First-principles data

[DFT (PBEsol)] CrCoAs2 (Pmc21): average DOS within approximately ±0.2 eV of the Fermi level = 0.666 states/eV per atom, spin polarisation near the Fermi level = -6.26 %, max. atomic spin moment ms = 1.544 Bohr magnetons
[PW91] Sr2HfRuO6 (C2/m, no. 12): average DOS within approximately ±0.2 eV of the Fermi level = 0.293 states/eV per atom, spin polarisation near the Fermi level = -95.24 %, max. atomic spin moment ms = 1.395 Bohr magnetons
[WC] Fe2PtNi (P2/m, no. 10), +3% uniaxial strain along [010]: average DOS within approximately ±0.2 eV of the Fermi level = 0.974 states/eV per atom, spin polarisation near the Fermi level = -64.55 %, max. atomic spin moment ms = 2.884 Bohr magnetons
[r2SCAN meta-GGA] Zr2InSi (P63/mmc): average DOS within approximately ±0.2 eV of the Fermi level = 0.540 states/eV per atom
[DFT-LDA] ZrTi2Si2Ge (Cmmm, no. 65), +1.5% uniaxial strain along [100]: average DOS within approximately ±0.2 eV of the Fermi level = 0.574 states/eV per atom
[WC] HfSnS4 (Cmmm, no. 65), +1.5% biaxial strain in the (001) plane: average DOS within approximately ±0.2 eV of the Fermi level = 0.079 states/eV per atom
[WC] zirconium nitride (Fm-3m, no. 225), on the lattice of NbN: average DOS within approximately ±0.2 eV of the Fermi level = 0.285 states/eV per atom
[revPBE] V3Mn3Sn2 (P-6m2, no. 187): average DOS within approximately ±0.2 eV of the Fermi level = 0.893 states/eV per atom, spin polarisation near the Fermi level = 6.34 %, max. atomic spin moment ms = 1.596 Bohr magnetons
[revPBE] HfVO4 (P4/mmm, no. 123): average DOS within approximately ±0.2 eV of the Fermi level = 0.326 states/eV per atom, spin polarisation near the Fermi level = 100 %, max. atomic spin moment ms = 1.064 Bohr magnetons
[DFT (PBEsol)] MnFeSn4 (I422, no. 97): average DOS within approximately ±0.2 eV of the Fermi level = 0.644 states/eV per atom, spin polarisation near the Fermi level = -19.62 %, max. atomic spin moment ms = 2.460 Bohr magnetons
[PW91] Hf2Ta3C5 (R-3m, no. 166), +1% uniaxial strain along [1-100]: average DOS within approximately ±0.2 eV of the Fermi level = 0.255 states/eV per atom
[DFT (PBE)] BaLu2Ta (P-6m2, no. 187): average DOS within approximately ±0.2 eV of the Fermi level = 1.270 states/eV per atom, ⟨vF⟩ = 2.708 10⁵ m/s
[optB86b-vdW] Sr2NbTiO6 (P4/mmm, no. 123), at 8 GPa: average DOS within approximately ±0.2 eV of the Fermi level = 0.183 states/eV per atom
[r2SCAN+rVV10] Ag2Cu2SeTe (P4mm): average DOS within approximately ±0.2 eV of the Fermi level = 0.070 states/eV per atom
[r2SCAN meta-GGA] PtCoO2 (R-3m, no. 166) (remark: doubtful): average DOS within approximately ±0.2 eV of the Fermi level = 0.132 states/eV per atom
[r2SCAN meta-GGA] ordered Zr0.5Ti0.5Se2 (P2/m, no. 10), -0.5% biaxial strain in the (100) plane: average DOS within approximately ±0.2 eV of the Fermi level = 0.141 states/eV per atom
[PW91] Ni4AuCuSn2 (R-3m, no. 166), +1.5% biaxial strain in the (0001) plane: average DOS within approximately ±0.2 eV of the Fermi level = 0.517 states/eV per atom
[rSCAN] CuHfN2 (P3m1, no. 156), -1.5% uniaxial strain along [0001]: average DOS within approximately ±0.2 eV of the Fermi level = 0.819 states/eV per atom, ⟨vF⟩ = 2.630 10⁵ m/s
[TPSS] Al2AsSb (P4/mmm), at 2 GPa: average DOS within approximately ±0.2 eV of the Fermi level = 0.505 states/eV per atom
[DFT (PBE)] V6AlSb (Pm-3, no. 200), +3% biaxial strain in the (111) plane: average DOS within approximately ±0.2 eV of the Fermi level = 1.344 states/eV per atom, strain energy per atom = 9.586 meV per atom, average in-plane normal stress (+ tensile, − compressive) = 4.447 GPa
[DFT (PBE)] VNbC2 (P4/mmm, no. 123): average DOS within approximately ±0.2 eV of the Fermi level = 0.526 states/eV per atom, ⟨vF⟩ = 4.974 10⁵ m/s, G_VRH = 204.4 GPa, Young's modulus E in the Hill approximation = 498.4 GPa, elastic stiffness c11 = 558.3 GPa, elastic stiffness c12 = 208.1 GPa
[optB88-vdW] MnZn (Pm-3m, no. 221): average DOS within approximately ±0.2 eV of the Fermi level = 0.586 states/eV per atom, ⟨vF⟩ = 2.979 10⁵ m/s, spin polarisation near the Fermi level = -40.00 %, max. atomic spin moment ms = 2.815 Bohr magnetons; vs observed: Mn0.50Zn0.50 (alloy, β1, CsCl type, Pm-3m): ordered moment = 3.4 μB (for Mn, canted, total Mn moment, neutron diffraction)
[revPBE] ordered Ba0.5Sr0.5RuO3 (Amm2, no. 38), +1.5% biaxial strain in the (100) plane: average DOS within approximately ±0.2 eV of the Fermi level = 0.568 states/eV per atom, spin polarisation near the Fermi level = -6.09 %, max. atomic spin moment ms = 0.437 Bohr magnetons
[DFT (PBEsol)] LaPd2Ge2 (I4/mmm, no. 139): average DOS within approximately ±0.2 eV of the Fermi level = 0.550 states/eV per atom
[AM05] Ti2MoNbRu4 (Pmmm): average DOS within approximately ±0.2 eV of the Fermi level = 0.844 states/eV per atom
[DFT-LDA] half-Heusler MnCoTe: average DOS within approximately ±0.2 eV of the Fermi level = 0.417 states/eV per atom, ⟨vF⟩ = 4.612 10⁵ m/s, spin polarisation near the Fermi level = 99.99 %, max. atomic spin moment ms = 3.738 Bohr magnetons
[r2SCAN meta-GGA] SbVAs2F2 (P-6m2, no. 187): average DOS within approximately ±0.2 eV of the Fermi level = 0.326 states/eV per atom
[SCAN] zirconium carbide (R-3m, no. 166): average DOS within approximately ±0.2 eV of the Fermi level = 0.536 states/eV per atom
[r2SCAN meta-GGA] cadmium tin nitride (P3m1, no. 156), at 3 GPa: average DOS within approximately ±0.2 eV of the Fermi level = 0.143 states/eV per atom
[DFT (PBEsol)] B2 MnRh: average DOS within approximately ±0.2 eV of the Fermi level = 0.766 states/eV per atom, ⟨vF⟩ = 4.104 10⁵ m/s, spin polarisation near the Fermi level = 76.34 %, G_VRH = 95.88 GPa, Young's modulus E in the Hill approximation = 249.2 GPa, elastic stiffness c11 = 294.1 GPa
[DFT (PBE)] Hf3VC2N2 (P3m1, no. 156): average DOS within approximately ±0.2 eV of the Fermi level = 0.719 states/eV per atom
[r2SCAN meta-GGA] L12 AlPt3: average DOS within approximately ±0.2 eV of the Fermi level = 0.652 states/eV per atom, ⟨vF⟩ = 3.988 10⁵ m/s